Calculated properties

PBE gives a two-dimensional structure of Hf₆S₁₀TeSe an energy of mixing from Hf3S5Se and Hf3S5Te as such sheets of -0.255 meV/atom.